Calculated properties

[WC] Na3Sb [Pmm2] (remark: doubtful): mean magnitude of the group velocity on the Fermi surface = 6.681 10⁵ m/s